| compound | system | theory | remark | C 1s BE (vs. E_vac of the adsorbate-free surface, one-point calibration to experiment) [eV] |
|---|---|---|---|---|
| CH₃-capped (101) facet of SiO₂ in the α-cristobalite phase with 4.9 Si–CH₃ bonds per nm² | C atom (bonded to 3 H and Al; one of 2 alike) of intact adsorbed AlMe2Cl, θ = 0.61 nm⁻² | r2SCAN ΔSCF on r2SCAN+rVV10 geometries | its lab check passed, but had no case like this | 288.00 |